Computed values

| compound | symmetry | system | functional | V/N [Å³/atom] |
|---|---|---|---|---|
| tetragonal B4CO4 | I-4 | at p = 5 GPa | r²SCAN | 6.6 |
| HfAsP | P4/nmm | - | GGA-PBEsol | 16.9 |